We ran r²SCAN on the (101̄0) surface of hexagonal Ti₃Ru₂Sn₃ [P6̄2m] (12.6 Å thick) and found that its avg. NN distance rNN is 2.632 Å, its film thickness t from the outermost nuclear positions is 11.11 Å and its shortest interatomic distance is 2.440 Å.
When the Pb_Sb defect (3-fold site) in orthorhombic Sb₂S₃ (on 1 of 16 sublattice sites) is calculated with r²SCAN+D3(BJ), the substitution energy E_sub is 0.12 eV.
When the (112̄0) surface of rhombohedral Sc₂PBi [R3m] (3.7 Å thick) is calculated with MS0 (remark: doubtful: it includes the strain energy of another functional's geometry), the surface formation energy is 0.90 J/m^2.
We ran MS-B86bl on a 2D sheet of monoclinic GeBiTe₃ [P2₁/m] (1L) (remark: doubtful: it includes the strain energy of another functional's geometry) and found that its E_form is -0.08 eV atom⁻¹.